Simulation summary

(110)-oriented Bi3Ca2 surface (C2/m), 12.0 Å thin film by DFT (PBEsol) => density of states within about 0.2 eV of the Fermi energy 0.497 states/eV per atom
Ru2WTa3, (101)-oriented film, t_film ≈ 9 Å, surface ∥ parent {310}_cubic, outermost Ru → Cu by r2SCAN meta-GGA => density of states within about 0.2 eV of the Fermi energy 0.744 states/eV per atom